Calculated properties

optB88-vdW gives Cu2BaO2 (space group I41/amd) (+3% equibiaxial strain in (001)) a theoretical energy gap of 1.39 eV.

Stillinger-Weber (force field) predicts that Hg7S3Te4 (space group R3m) has a V/N of 29.7 Å^3/atom.

MACE-MPA-0 (machine-learned potential) gives Al2Ni4Ir2C (space group P4/mmm) a V/N of 11.8 Å^3/atom.

DFT (PBEsol) gives Hf2Zr2CN3 (space group P3m1) a N(E) within ~0.2 eV of E_F of 0.258 states/eV per atom.